DFT results

1. P41212 silica(100) with a P-4m2 Ga2AsP(100) [zincblende (110)] overlayer: r2SCAN+rVV10 shortest interatomic distance across the interface 1.66 Å